Calculated properties

Calculations on [Bi(C6H5N3)(OH)(H2O)6]²⁺(aq) (distorted dodecahedral, singlet, ligand bound by 1 ring N, protonated at ring N; ligand, in any protonation state: benzotriazole) with B3LYP-D4/C-PCM with no outer waters yield a Bi–N(ring) distance of 2.822 Å, a r(Bi-OH) of 2.158 Å, a distance from Bi to the nearest coordinated water oxygen of 2.508 Å and a longest Bi–OH2 bond length of 2.941 Å.

With B3LYP-D4/C-PCM with no outer waters, we obtain for aqueous [Bi(C2H3N3)(H2O)7]³⁺ (square antiprismatic, singlet, ligand bound by 1 ring N, protonated at ring N; ligand, in any protonation state: 1,2,4-triazole) a Bi–N(ring) distance of 2.473 Å, a distance from Bi to the nearest coordinated water oxygen of 2.508 Å and a longest Bi–OH2 bond length of 2.602 Å.